DFT results

Co₂PtNi₅ (#123) by GGA-PBEsol -> ΔEf -0.01 eV atom⁻¹